{"formula": "YCuSnS3", "sg": "No. 40", "case": "Cu-site Hg (HgCu), 1 in 6", "xc": "HSE", "computed energy gap between occupied and unoccupied states [eV]": 0.000}
{"formula": "Pb3Hf2SnO9", "sg": "No. 156", "case": "Pb-site Au (AuPb) (site 3 of 3), 1 in 9", "xc": "HSE", "computed energy gap between occupied and unoccupied states [eV]": 2.102, "total spin moment per cell [Bohr magnetons]": 1, "largest local magnetic moment (spin contribution) [Bohr magnetons]": 0.417}
{"formula": "Sr2Bi2O5", "sg": "No. 11", "case": "Bi-site Ge (GeBi) (site 2 of 2), 1 in 8", "xc": "optB88-vdW", "computed energy gap between occupied and unoccupied states [eV]": 0.553}
{"formula": "ordered Sn0.25Ge0.75Te", "sg": "No. 160", "xc": "vdW-DF3-opt1", "computed energy gap between occupied and unoccupied states [eV]": 0.000}
{"formula": "BaPtAs2O8", "sg": "No. 12", "case": "As-site Sn (SnAs), 1 in 6", "xc": "RS-DDH", "computed energy gap between occupied and unoccupied states [eV]": 2.347, "total spin moment per cell [Bohr magnetons]": 1, "largest local magnetic moment (spin contribution) [Bohr magnetons]": 0.553}
{"formula": "InGa4Al2As7", "sg": "No. 160", "case": "neutral Al antisite on the As site (AlAs) (site 1 of 7), 42-atom cell", "xc": "r²SCAN", "computed energy gap between occupied and unoccupied states [eV]": 0.000}
{"formula": "Cd4Hg2Se3Te3", "sg": "No. 156", "case": "Hg-site Au (AuHg) (next to 1 Se and 3 Te), 1 in 6", "xc": "GGA-PBEsol", "remark": "doubtful: the moment doesn't fit the electron count, so bands are partly filled on this k-mesh", "computed energy gap between occupied and unoccupied states [eV]": 0.000}
{"formula": "RuCuAl", "sg": "No. 216", "case": "Ru-site Mo (MoRu), 25% Mo", "xc": "LAK", "remark": "doubtful: the moment doesn't fit the electron count, so bands are partly filled on this k-mesh", "computed energy gap between occupied and unoccupied states [eV]": 0.000}
{"formula": "orthorhombic LaGaO3", "sg": "No. 62", "case": "La-site Sr (SrLa), 1 in 8", "xc": "RS-DDH", "remark": "doubtful: the run may have ended in a false, metastable or unconverged electronic or spin state", "computed energy gap between occupied and unoccupied states [eV]": 0.000, "largest local magnetic moment (spin contribution) [Bohr magnetons]": 0.075}
{"formula": "W2Mo2STe7", "sg": "No. 156", "xc": "rVV10", "computed energy gap between occupied and unoccupied states [eV]": 0.064}
{"formula": "SrLaAsSe", "sg": "R3m", "case": "Bi substituting for Se, 1 in 7", "xc": "optB88-vdW", "computed energy gap between occupied and unoccupied states [eV]": 0.000}
{"formula": "AgAuGa2Se4", "sg": "No. 82", "case": "Ga-site Cd (CdGa) (site 1 of 2), 1 in 10", "xc": "vdW-DF-cx", "computed energy gap between occupied and unoccupied states [eV]": 0.000}
{"formula": "HfTiS3Se", "sg": "No. 8", "case": "S-site N (NS) (site 6 of 6), 1 in 18", "xc": "rev-vdW-DF2", "computed energy gap between occupied and unoccupied states [eV]": 0.000}
{"formula": "Al7As6Sb", "sg": "R3m", "case": "neutral As vacancy (site 6 of 6), 42-atom cell", "xc": "PBEsol+D3(BJ)", "computed energy gap between occupied and unoccupied states [eV]": 0.000}
{"formula": "SnGe5", "sg": "No. 156", "case": "neutral Ge vacancy (VGe) (site 7 of 10), 48-atom cell", "xc": "r²SCAN", "computed energy gap between occupied and unoccupied states [eV]": 0.000}
{"formula": "CaAl2O4", "sg": "No. 11", "case": "O-site C (CO) (site 3 of 4), 12.5% C", "xc": "GGA-PBEsol", "computed energy gap between occupied and unoccupied states [eV]": 0.000}